DFT results

Compound; Symmetry; Case; Method; Result
Zr5Sn2C3; R-3m; (10-11) surface; DFT (r2SCAN); surface energy 1.9 J/m2
hexagonal SrIn2P2; P6_3/mmc, no. 194; -; hybrid DFT (HSE06); "calculated lowest direct bandgap 0.97 eV; calculated band gap including spin-orbit coupling 0.96 eV; ρ_calc 4.79 g/cm^3; energy above the convex hull of competing phases -61 meV/atom"